When Cr substituting for Mn (Cr_{Mn}) in Cu2Sb-type manganese aluminum germanide (space group P4/nmm) (1 in every 8 substituted) is calculated with r2SCAN meta-GGA, the electronic DOS in a window of about ±0.4 eV centered on the Fermi energy is 0.308 states/eV per atom, the spin polarisation of the electronic states near the Fermi level is 27.24 %, the total spin moment per cell is 17.83 Bohr magnetons and the max. atomic spin moment ms is 2.600 Bohr magnetons.
When a neutral Sr-on-Ca antisite defect (Sr_{Ca}) (site 2 of 2) in SrCa2YSe4 (space group P2/m) (32-atom simulation cell) is calculated with AM05, the electronic DOS in a window of about ±0.4 eV centered on the Fermi energy is 0.275 states/eV per atom.
When a neutral Ag-on-Bi antisite defect (Ag_{Bi}) in Pd6AgBi (space group P4/mmm) (32-atom simulation cell) is calculated with r2SCAN meta-GGA, the electronic DOS in a window of about ±0.4 eV centered on the Fermi energy is 0.797 states/eV per atom.
We ran N12 on V5P3 (space group P63/mcm) and found that its electronic DOS in a window of about ±0.4 eV centered on the Fermi energy is 0.957 states/eV per atom.
We ran DFT-LDA on a neutral S-on-Ru antisite in RuCu3S4 (space group I-42m) (32-atom cell) and found that its electronic DOS in a window of about ±0.4 eV centered on the Fermi energy is 0.470 states/eV per atom.
When Pb substituting for Bi (Pb_{Bi}) in Sc4BiTe3 (space group I4/mmm) (1 in every 4 substituted) is calculated with DFT-LDA, the electronic DOS in a window of about ±0.4 eV centered on the Fermi energy is 0.691 states/eV per atom.
When a neutral As vacancy (V_{As}) (next to 2 Ga and 2 In) in InGa3NAs3 (space group Pm) (32-atom simulation cell) is calculated with r2SCAN meta-GGA, the electronic DOS in a window of about ±0.4 eV centered on the Fermi energy is 0.124 states/eV per atom.
We ran r2SCAN+SOC on the neutral Zr self-interstitial (Zr_{i}) in Zr3Pd4Sb4 (space group P1) (33-atom simulation cell) and found that its electronic DOS in a window of about ±0.4 eV centered on the Fermi energy is 0.416 states/eV per atom.
We ran HSE12s on a neutral Pd vacancy (V_{Pd}) (site 5 of 5) in MnPd14Ga (space group P4/mmm) (32-atom simulation cell) and found that its electronic DOS in a window of about ±0.4 eV centered on the Fermi energy is 0.437 states/eV per atom, its spin polarisation of the electronic states near the Fermi level is -45.08 % and its max. atomic spin moment ms is 4.567 Bohr magnetons.
We ran optB86b-vdW+U on VSnO2 (space group R-3m) and found that its electronic DOS in a window of about ±0.4 eV centered on the Fermi energy is 0.115 states/eV per atom, its spin polarisation of the electronic states near the Fermi level is 19.59 % and its max. atomic spin moment ms is 1.894 Bohr magnetons.
When Pt substituting for Ni (Pt_{Ni}) in Ba3Ni2O6 (space group I4/mmm) (1 in every 8 substituted) is calculated with WC, the electronic DOS in a window of about ±0.4 eV centered on the Fermi energy is 0.710 states/eV per atom, the spin polarisation of the electronic states near the Fermi level is -10.56 %, the total spin moment per cell is 9.531 Bohr magnetons and the max. atomic spin moment ms is 1.141 Bohr magnetons.
When Lu substituting for Nb (Lu_{Nb}) (12-fold site) in Nb5Se4 (space group I4/m) (1 in every 15 substituted) is calculated with DFT (PBEsol), the electronic DOS in a window of about ±0.4 eV centered on the Fermi energy is 0.573 states/eV per atom.
We ran HSE06 hybrid DFT on Ti2V2CN3 (space group R-3m) and found that its electronic DOS in a window of about ±0.4 eV centered on the Fermi energy is 0.394 states/eV per atom.
When Zn substituting for Si (Zn_{Si}) (9-fold site) in ScRh3Si7 (space group R-3c) (1 in every 28 substituted) is calculated with HSE06 hybrid DFT, the electronic DOS in a window of about ±0.4 eV centered on the Fermi energy is 0.109 states/eV per atom.
When a neutral W vacancy (next to 3 Ag and 9 Al) in W2AgCuAl8 (space group P312) (36-atom cell) is calculated with r2SCAN meta-GGA, the electronic DOS in a window of about ±0.4 eV centered on the Fermi energy is 0.425 states/eV per atom.
We ran optB88-vdW on a neutral Zr vacancy (V_{Zr}) (site 2 of 2) in Zr2TiRuN4 (space group P21/m) (32-atom simulation cell) and found that its electronic DOS in a window of about ±0.4 eV centered on the Fermi energy is 0.280 states/eV per atom.
We ran rVV10 on the neutral Si self-interstitial (Si_{i}) in neptunium disilicide (space group C2/c) (24-atom simulation cell) and found that its electronic DOS in a window of about ±0.4 eV centered on the Fermi energy is 1.429 states/eV per atom, its spin polarisation of the electronic states near the Fermi level is 1.63 %, its total spin moment per cell is 0.567 Bohr magnetons and its max. atomic spin moment ms is 3.322 Bohr magnetons.
When ordered Hf0.5Ti0.5SSe (space group C2/m) is calculated with rev-vdW-DF2, the electronic DOS in a window of about ±0.4 eV centered on the Fermi energy is 0.345 states/eV per atom.
When the neutral Sn self-interstitial (Sn_{i}) in ordered SnS1.5Te0.5 (space group P3m1) (24-atom simulation cell) is calculated with r2SCAN-L, the electronic DOS in a window of about ±0.4 eV centered on the Fermi energy is 0.327 states/eV per atom.
We ran r2SCAN+SOC on Y5Ir3 (space group Cc) and found that its electronic DOS in a window of about ±0.4 eV centered on the Fermi energy is 0.644 states/eV per atom.
We ran DFT (PBEsol) on Nb substituting for Ti (Nb_{Ti}) (next to 8 Ru) in Ti4MoRu3 (space group P4/mmm) (1 in every 16 substituted) and found that its electronic DOS in a window of about ±0.4 eV centered on the Fermi energy is 0.562 states/eV per atom.
We ran DFT (PBEsol) on Hf2RhAl3 (space group R-3m) and found that its electronic DOS in a window of about ±0.4 eV centered on the Fermi energy is 0.767 states/eV per atom, its arithmetic mean of the Voigt and Reuss shear moduli is 90.75 GPa, its Young's modulus E in the Hill approximation is 226.6 GPa, its C11 is 262.0 GPa, its C12 is 82.48 GPa and its C13 is 95.13 GPa.
When Fe substituting for Co in Mn6CoPt (space group P4/mmm) (1 in 4) is calculated with EV93, the electronic DOS in a window of about ±0.4 eV centered on the Fermi energy is 1.341 states/eV per atom, the spin polarisation of the electronic states near the Fermi level is 10.67 %, the total spin moment per cell is 16.14 Bohr magnetons and the max. atomic spin moment ms is 2.148 Bohr magnetons.
We ran DFT-LDA on the neutral Pd self-interstitial (Pd_{i}) in Sr2PdIn2Sn4 (space group I4/mmm) (36-atom simulation cell) and found that its electronic DOS in a window of about ±0.4 eV centered on the Fermi energy is 0.476 states/eV per atom.
When a neutral N vacancy (V_{N}) (site 3 of 3) in ZrNb5N6 (space group P-6m2) (48-atom simulation cell) is calculated with HSEsol, the electronic DOS in a window of about ±0.4 eV centered on the Fermi energy is 0.230 states/eV per atom.
When CoPdNi2 (space group I-4m2) is calculated with r2SCAN+rVV10, the electronic DOS in a window of about ±0.4 eV centered on the Fermi energy is 1.062 states/eV per atom, the spin polarisation of the electronic states near the Fermi level is -73.54 % and the max. atomic spin moment ms is 2.075 Bohr magnetons.
We ran HSE06 hybrid DFT on Ta5AlSi2 (space group Fmmm) and found that its electronic DOS in a window of about ±0.4 eV centered on the Fermi energy is 0.205 states/eV per atom.
When YNb2Al4 (space group I4/mmm) is calculated with r2SCAN+SOC, the electronic DOS in a window of about ±0.4 eV centered on the Fermi energy is 0.552 states/eV per atom.
We ran TM on a neutral Sn vacancy (next to 3 S and 3 Se) in TaSn2S4Se2 (space group P1) (36-atom cell) and found that its electronic DOS in a window of about ±0.4 eV centered on the Fermi energy is 0.157 states/eV per atom.
When Zr substituting for Hf (Zr_{Hf}) (11-fold site) in Hf2Ge (space group P-62m) (1 in every 18 substituted) is calculated with HSE06 hybrid DFT, the electronic DOS in a window of about ±0.4 eV centered on the Fermi energy is 0.350 states/eV per atom.
When Mg7Sc (space group I4/mmm) is calculated with DFT (PBEsol), the electronic DOS in a window of about ±0.4 eV centered on the Fermi energy is 0.555 states/eV per atom.
We ran r2SCAN+SOC on TaTi5C4Si2 (space group P-3m1) and found that its electronic DOS in a window of about ±0.4 eV centered on the Fermi energy is 0.307 states/eV per atom.